First-principles data

Crystal	Space group	System	Functional	Remark	Result
Mg$_3$Y$_3$PdGa$_2$	No. 157	neutral Y vacancy (V$_{\mathrm{Y}}$), pure-element reservoirs, 27-atom supercell	DFT (PBEsol)	-	formation energy 3.42 eV
K$_2$CdGeO$_4$	No. 82	-	r2SCAN meta-GGA	-	E$_{form}$ -1.76 eV atom⁻¹
La2CoPtGe4	Amm2	-	DFT (PBEsol)	-	K$_0$ 110 GPa
gamma-sodium molybdate	-	vanadium replacing Mo, 1 in every 4 substituted	r2SCAN meta-GGA	-	lattice parameter a 6.348 Å; b-axis length 10.28 Å; lattice parameter c 12.63 Å; average distance from the impurity site to the 4 nearest atoms 1.709 Å; per-atom volume change ΔV/V$_0$ -1.326 %
Ca2Au9Sn	C2/m	Cd substituting for Au (6-fold site), 1 in 27	DFT (PBEsol)	doubtful: the cells may differ in a second way, such as a distortion that only some of them made, so their differences needn't come from the stated change	DOS near E$_F$ (about ±0.4 eV) 0.372 states/eV per atom
In$_2$Ga$_5$P$_7$	No. 8	Hf replacing In (Hf$_{\mathrm{In}}$) (site 2 of 2), 1 in every 4 substituted	r2SCAN meta-GGA	doubtful: the moment doesn't fit the electron count, so bands are partly filled on this k-mesh	total spin magnetic moment of the cell 0.835 μ_B; maximum local spin moment 0.276 μ_B
BaNb6AgO9	I212121	far pair	SevenNet-0 (machine-learned potential)	-	pair association energy (negative favors association) 0.189 eV
Ta2NbAl2	P4/mbm	-	TM	-	DOS near E$_F$ (about ±0.2 eV) 0.338 states/eV per atom